Computed values

When a shorted ferroelectric capacitor with P4mm PbTiO3(001) meeting the terminal Co plane of CoAl(001) at both interfaces (16 cation layers, TiO2 below, PbO above, CsCl-type CoAl lattice-matched to the film, abrupt interfaces, monodomain, polarization oriented toward the top interface) is calculated with RPBE on r2SCAN+rVV10 geometries (remark: the same calculation in HSE06 missed its lab check; carriers spilled into the film in r2SCAN+rVV10, so barriers and fields reflect a pinned band edge, not the interface), the electron barrier height for polarization directed away from the interface is 0.71 eV, the Φn (P pointing toward the interface) is -0.21 eV, the Schottky barrier for holes ΦBp (P away from the contact) is 1.02 eV and the hole SBH at the interface on the head side of the polarization vector is 1.94 eV.

When a shorted capacitor of polar (Pca21) Hf0.5Zr0.5O2 (001) between Mo(110) electrodes (8 cation planes thick, ordered alloy, bcc Mo strained to fit the film, abrupt single-domain model, polarization counted from cubic fluorite, with Sc in place of all the outermost cations and 1/2 O removed for each outermost cation at its top interface, polarized toward the top interface) is calculated with TASK on r2SCAN+rVV10 geometries (remark: the same calculation in HSE06 missed its lab check; the film became distorted at an interface), the electron barrier height for polarization directed away from the interface is 1.78 eV, the Φn (P pointing toward the interface) is 1.02 eV, the Schottky barrier for holes ΦBp (P away from the contact) is 3.54 eV and the hole SBH at the interface on the head side of the polarization vector is 4.31 eV.

We ran LDA on r2SCAN+rVV10 geometries on the short-circuited TiN(111)/Pca2_1-Hf0.5Zr0.5O2(001)/TiN(111) heterostructure with each electrode terminated by its N plane (abrupt monodomain MFM stack, ordered alloy of 10 cation layers, rs-TiN strained to the ferroelectric's lattice, P with respect to cubic fluorite) (remark: the same calculation in HSE06 missed its lab check; an electrode reconstructed) and found that its electron barrier height for polarization directed away from the interface is 2.28 eV, its Φn (P pointing toward the interface) is 3.81 eV, its Schottky barrier for holes ΦBp (P away from the contact) is 1.72 eV and its hole SBH at the interface on the head side of the polarization vector is 0.20 eV.